First-principles data

Q: What does PBEsol give for H4 Lu2 S2 Sr1 in I4/mmm, No. 139 (remark: doubtful: the gap is so narrow that the bands may be inverted)?
A: The harmonic average of the effective mass of holes over crystal directions is 0.471 m_0.

Q: What does r²SCAN+D4 give for Li2Tl2SSe3 in C2?
A: The harmonic average of the effective mass of holes over crystal directions is 0.425 m_0.